Calculated properties

compound	space group	functional	density [g/cm³]	energy above competing phases [meV/atom]	cohesive energy [eV/atom]	states at Fermi level [per eV per atom]
MnCoNiSn	P4/nmm, no. 129	DFT-r2SCAN	8.93	-18	4.16	0.33